r2SCAN+rVV10 gives the band of the Ru-O stretch of O bonded to Mo and Ru (one mode per cell) at the reacting site after the step MoO2Cl* → MoO2* + Cl* (earlier: MoO2Cl2 dissociates at its bond to Cl) on Ru(0001) with no preadsorbed species (1.0 nm² cell) (remark: the product may have lower forms) a mean length of the stretching bonds of 2.073 Å and a Cartesian force constant between the bond's two atoms (along the bond) of 6.1 eV/Å².

DD-PBE0 on HSE06 geometries gives Li on Al's site next to Mg on Al's site in wurtzite AlN (space group P63mc) (charge 0, spin 3/2, about Cs symmetry, nucleus: Al with 4 N at 1.87 to 1.89 Å, 5.0 Å from the atom with the most spin, mean of 2 alike) a quadrupole coupling eQVzz/h of ²⁷Al of 3.65 MHz and a net spin on the atom (in its Voronoi cell) of -0.002 electrons.

rev-vdW-DF2//r2SCAN+rVV10 gives the removal of one surface atom as NF3(g) on initially bare ZrN(100), after adsorbing 9.5 F per nm² (0.84 nm² cell) (remark: not checked against measurements; a rebuilt layer, which a real surface needn't reach; an upper bound) a removal energy (at the easiest site found, with any ligands taken from the surface) of 15.32 eV.

LAK on r2SCAN geometries gives an O atom (bonded to 3 Ga; 2.87 Å from the defect) at an O vacancy (charge +2; the missing O was bonded to 3 Ga; nearest metals Ga at 2.0 Å, Ga at 2.0 Å, Ga at 2.3 Å, Ga at 2.8 Å and Ga at 3.0 Å) in amorphous InGaO_x (In/Ga = 1/5) (remark: such values missed their lab check; a learned potential made the glass) a quadrupole coupling C_Q of ¹⁷O of 4.95 MHz.

r2SCAN predicts that interstitial H next to interstitial H in ZnTe (space group F-43m) (charge 0, nearly D2d symmetry, local vibrational mode: the 4th highest of 4, a hindered rotation of H2, far from harmonic, degenerate, in a phonon gap) (remark: its lab check passed, but had no case like this) has a harmonic wavenumber of 154 cm-1.

r2SCAN+rVV10 gives Co-site W at the Si-terminated CoSi2(111)–BLG coincidence interface (one solute atom per 1.10 nm², matched at 3:7 surface cells, rotated by 10.9°, graphene strained by 0.1% and 0.1%) (remark: the same calculation in r2SCAN missed its lab check; an idealized interface, with no sites tried inside the graphene) a Rice-Wang change in the work of separation per solute atom (negative if embrittling) (solute on the CoSi2 fracture surface) of -0.01 eV and a change in the work of separation per area (solute on the CoSi2 fracture surface) of 0.00 J/m².

r2SCAN predicts that an O atom (bonded to 2 In and 2 Zn; 3.98 Å from the defect) at interstitial H (charge +1; as a hydroxyl; nearest metals Zn at 2.4 Å, Zn at 2.5 Å, Zn at 2.5 Å, In at 2.8 Å and Zn at 2.9 Å) in amorphous In-Zn oxide (In:Zn = 2:1) (remark: such values missed their lab check; a learned potential made the glass) has a quadrupole coupling C_Q of ¹⁷O of 2.15 MHz and a field-gradient asymmetry η of 0.46.

PBEsol ΔSCF on r2SCAN geometries gives B on N's site next to N on B's site in h-BN (space group P63/mmc) (at the measured lattice, charge 0, atom: B with 2 N at 1.34 to 1.44 Å and 1 B at 1.67 Å, 1.1 Å from the defect) (remark: such values missed their lab check, which had only other elements) a core-level B 1s binding-energy shift (relative to the perfect crystal) of -1.59 eV.

HSE06 (relaxed in HSE06) + transition-state theory with r2SCAN prefactors gives an interstitial N2 molecule in amorphous In-Ga-Zn oxide (In:Ga:Zn = 2:3:1) (mean over sites beside voids) (remark: a learned potential made the glass; not checked against measurements; a lower hop is often missed; one hop doesn't show how mobile it is) a log10 of the lowest-barrier hop's rate per second (charge 0, N2 moves to another place, at 100 °C) of -16.2, a log10 of the lowest-barrier hop's rate per second (charge 0, N2 moves to another place, at 250 °C) of -7.9 and a log10 of the lowest-barrier hop's rate per second (charge 0, N2 moves to another place, at 400 °C) of -3.4.

HSE06 on r2SCAN geometries gives a Ga atom (bonded to 4 O; 3.65 Å from the defect) at an O vacancy (charge 0; the missing O was bonded to 2 Ga and 1 Zn; nearest metals Ga at 1.4 Å, Ga at 1.6 Å, Zn at 2.4 Å, Ga at 3.1 Å and Ga at 3.3 Å) in amorphous Ga-Zn oxide (Ga:Zn = 2:1) (remark: such values missed their lab check; a learned potential made the glass) a quadrupole coupling C_Q of ⁷¹Ga of 14.4 MHz.

r2SCAN ΔSCF on r2SCAN+rVV10 geometries gives an N atom (bonded to 2 H and N, and to Al of the surface) of intact adsorbed N2H4 on bare (111)-oriented aluminum surface (coverage 0.91 per nm²) (remark: its lab check passed, but had no case like this) a core-level N 1s binding energy (from the Fermi level, calibrated to one measured line) of 401.27 eV.

HSE06//r2SCAN+rVV10 gives the removal of one surface atom as SiCl3(g) on bare 2×2-reconstructed Si(111) containing adatoms and rest atoms, following chlorine adsorption to 11.7 × 10¹⁴ cm⁻² (1.53 nm² cell) (remark: not checked against measurements; a rebuilt layer, which a real surface needn't reach; an upper bound) a removal energy (at the easiest site found, with any ligands taken from the surface) of 1.39 eV.

r2SCAN predicts that O on P's site next to Si on In's site in zinc-blende InP (space group F-43m) (charge 0, Cs symmetry, local vibrational mode: the 4th highest of 8) (remark: may lie within the host's longitudinal optical band) has a share of the mode's kinetic energy (on the defect's Si) of 0.28, a share of the mode's kinetic energy (on a P 2.30 Å from the defect's Si, the higher in share of 2 such) of 0.20, a share of the mode's kinetic energy (on a P 2.30 Å from the defect's Si, the lower in share of 2 such) of 0.19, a share of the mode's kinetic energy (on the defect's O) of 0.11, a share of the mode's kinetic energy (on a P 2.40 Å from the defect's Si) of 0.09 and an angle of the motion from a ⟨111⟩ direction (for the defect's Si) of 3 degrees.

rev-vdW-DF2 gives the transition state for diffusion of O into the TiN(100) surface (1.4 O atoms/nm², between its most stable site up to 2.15 Å deep and that 2.15 to 4.3 Å deep) a largest displacement of a host atom of 0.63 Å and a strain energy of the host lattice of 3.04 eV.

binary-encounter-Bethe (BEB) theory on G0W0 levels//ωB97X-D3(BJ) gives gaseous MgBr (name: magnesium monobromide) (remark: not checked against measurements) a total electron-impact ionization cross section at 50 eV of 8.31 Å², a total electron-impact ionization cross section at 70 eV of 7.95 Å², a total electron-impact ionization cross section at 100 eV of 7.12 Å², a total electron-impact ionization cross section at 200 eV of 5.03 Å², a total electron-impact ionization cross section at 500 eV of 2.70 Å² and a total electron-impact ionization cross section at 1000 eV of 1.58 Å².

PBEsol predicts that a-Ti72Si18O10 (melt-quenched) (remark: a learned potential made the glass) has a density of 4.62 g/cm³.

r2SCAN + Kubo-Greenwood on PBEsol geometries predicts that C randomly substituted for Ru in RuSi (space group Pm-3m) (6.1 per 100 lattice sites, or 12% of the Ru sites, atoms at rest, averaged over directions) (remark: the lattice partly rebuilt itself on relaxing) has a residual resistivity of 153 μΩ cm and a residual resistivity per defect concentration of 25 μΩ cm per % of sites.

RPBE//rev-vdW-DF2 gives the reaction Al(Me-amd)(C2H5)* → Al(Me-amd)* + C2H5* on Al/Ru-terminated RuAl(110) (Me-amd: N,N'-dimethylacetamidinate) (remark: the top lies below the separated reactants or products) an activation barrier from the adsorbed reactant of -0.12 eV.

r2SCAN on r2SCAN+rVV10 geometries gives a C atom (bonded to 3 H and N; one of 2 alike) of intact adsorbed HNMe2 on pristine (10-10) facet of β-phase Si3N4 (coverage 0.76 per nm²) (remark: a bond of the surface opens) a Bader charge of C (ground state) of 0.18 e, a Bader charge of C (with the core hole, counting its charge) of -0.81 e, an adsorbate's gain of Bader electrons with the core hole (which overstates the charge transfer) of 0.12 and a range of the initial-state C 1s shifts over the like atoms (highest less lowest) of 0.22 eV.

rev-vdW-DF2 gives an ordered monolayer of the amine C4H11N (R-NH2 → RNH2*, R = butyl) on bare Re(0001) (3.81 molecules per nm², 1 per cell) (remark: this kind of calculation missed its lab check; such changes were mostly too negative) a change in work function on coating of -2.68 eV.

HSE06 on r2SCAN geometries predicts that an In atom (bonded to 6 O; 3.74 Å from the defect) at interstitial H (charge -1; as H on metal; nearest metals In at 1.9 Å, In at 2.2 Å, Ga at 2.9 Å, Zn at 2.9 Å and In at 3.1 Å) in amorphous oxide with a metal composition of In:Ga:Zn = 10:1:1 (remark: such values missed their lab check, which had only other elements; a learned potential made the glass; usually not the lowest form at this charge) has a quadrupole coupling C_Q of ¹¹⁵In of -214 MHz.

r2SCAN+rVV10 gives the reaction O-H* + O-ZnMe* → (O)2Zn* + CH4 (later ligand exchange; following O-H* + ZnMe2 → O-ZnMe* + CH4; the grafted Zn is bonded to one O and one OH of the surface) on hydroxylated wurtzite-phase ZnO(0001) surface, with 5.6 bridging OH per nm² (1.08 nm² cell) (remark: the polar slab has an unscreened field) a H-C distance at the transition state (a bond that the reaction forms) of 1.31 Å, a Zn-O distance at the transition state (a bond that the reaction forms) of 2.40 Å, a O-H distance at the transition state (a bond that the reaction breaks) of 1.37 Å, a Zn-C distance at the transition state (a bond that the reaction breaks) of 2.19 Å and a lower bound on the transition state's imaginary frequency of 1079 cm-1.

LAK on r2SCAN+rVV10 geometries predicts that 2H-MoSe2 (P63/mmc) with a substitutional P_Se density of 3.2×10²⁰ cm⁻³ (1% of the Se sublattice) (bulk layered crystal, periodic array of neutral dopants, at the undoped r2SCAN+rVV10 lattice, no spin-orbit coupling) (remark: the same calculation in HSE06 missed its lab check) has a calculated change in the band gap on doping (between the host-like band edges) of -0.049 eV.

rev-vdW-DF2//r2SCAN+rVV10 predicts that the removal of one surface atom as NiO(g) on otherwise bare NiSi(010) slab (Pnma, with b the smallest lattice parameter) carrying 0.9 O adatoms per nm² (1.13 nm² cell) (remark: not checked against measurements; a rebuilt layer, which a real surface needn't reach; an upper bound; the starting surface has a lower form) has a removal energy (at the easiest site found, with any ligands taken from the surface) of 7.36 eV.

RPBE//rev-vdW-DF2 predicts that the Langmuir–Hinshelwood step H2O* + Cl* → HCl* + OH* on the (110) surface of Mo precovered with 8.9 Cl per nm² (1.12 nm² cell) (remark: the layer rearranges into a higher form than its reference, and a lower one may exist) has an activation barrier from the separately adsorbed reactants of 0.84 eV and a reverse activation barrier from the separately adsorbed products of 1.11 eV.

HSE06 predicts that a complex of substitutional germanium and substitutional beryllium in C (space group Fd-3m) (charge -1, spin 1/2, about C3v symmetry, nucleus: C with 3 C at 1.51 to 1.52 Å and 1 Ge at 1.80 Å, 1.8 Å from the atom with the most spin, mean of 3 alike) has a principal ¹³C hyperfine value (smallest in size) of 7.54 MHz, a principal ¹³C hyperfine value (middle in size) of 7.63 MHz, a principal ¹³C hyperfine value (largest in size) of 16.3 MHz and a core-polarization part of the isotropic ¹³C hyperfine coupling of -2.25 MHz.

r2SCAN gives an O atom (bonded to 2 Ga and 1 Zn; 2.70 Å from the defect) at interstitial H (charge -1; as a hydroxyl; nearest metals Zn at 2.2 Å, Zn at 2.3 Å, Ga at 2.4 Å, Ga at 2.5 Å and Zn at 2.6 Å) in amorphous GaZnO_x (Ga/Zn = 1/1) (remark: not checked against measurements; a learned potential made the glass; metals trap two of the electrons; includes a lasting rearrangement of the glass; without the cell's charged background, about 0.2 eV higher per unit of positive charge; with the core hole its sign may differ) an initial-state O 1s binding-energy shift (relative to its element's mean in the defect-free film) of -0.13 eV and an initial-state O 1s binding-energy shift (relative to the same atom without the defect) of 0.34 eV.

r2SCAN+rVV10 predicts that the reaction Si-O + H2S → Si-SH + H-O of one molecule with one Si-O bond in fluorosilicate glass (SiOF) with 7% F (modelled as Si36F8O68) (at one 1.62 Å bond picked as typical, with the attacked Si bonded to 4 O, and the leaving O to 2 Si at an angle of 142° to the bond) (remark: the glass is a bond-switching model) has a calculated gap of the cell at Γ (before the molecule comes) of 6.45 eV, a calculated gap of the cell at Γ (with the molecule beside it, before it reacts) of 4.43 eV, a calculated gap of the cell at Γ (at the transition state) of 4.96 eV and a calculated gap of the cell at Γ (in the product) of 5.32 eV.

HSE06 gives a complex of fluorine on the oxygen site and chlorine on the oxygen site in α-Al2O3 (space group R-3c) (charge +1, spin 1/2, about C1 symmetry, nucleus: F with 2 Al at 1.77 to 1.81 Å, part of the defect, 2.51 Å from the atom with the most spin) (remark: this charge is never the stable one; in a test radical the isotropic part was over 25% off the all-electron value) a principal ¹⁹F hyperfine value (smallest in size) of 1401 MHz, a principal ¹⁹F hyperfine value (middle in size) of 1406 MHz, a principal ¹⁹F hyperfine value (largest in size) of 1732 MHz and a core-polarization part of the isotropic ¹⁹F hyperfine coupling of -44.9 MHz.

LAK ΔSCF on r2SCAN geometries predicts that the nearest metal to an H on metal at an O vacancy holding one H (charge -1; with two electrons trapped on metals) in amorphous oxide with a metal composition of In:Ga:Zn = 3:2:1 (remark: not checked against measurements; a learned potential made the glass; without the cell's charged background, about 0.2 eV higher per unit of positive charge; most sites may ionize in a larger cell; some sites include a lasting rearrangement of the glass; most sites are probably less stable than at charge +1) has a core-level Zn 2p binding-energy shift (relative to its element's mean in the defect-free film, highest of 4 sites where that is Zn) of 0.43 eV.

r2SCAN+rVV10 predicts that ZnS, layered hexagonal, buckling suppressed by constraint, Mg dopant on 33.3% of cation sites (stress-free, one quasi-random Zn32Mg16S48 cell) has a mean Bader charge of Zn of 1.01 e, a mean Bader charge of Mg of 1.69 e and a mean Bader charge of S of -1.24 e.

HISS gives an O vacancy near the interface of orthorhombic HfO2(100) on amorphous SiO2 (0.6 Å into the amorphous SiO2 from interface 1, at a site bonded to 1 Hf + 1 Si) (remark: one site in one model; shallow levels aren't counted; the carrier is trapped on other atoms nearby) a stable charge with the Fermi level at the VBM of orthorhombic HfO2 of 2 e and a stable charge with the Fermi level at the CBM of orthorhombic HfO2 of -2 e.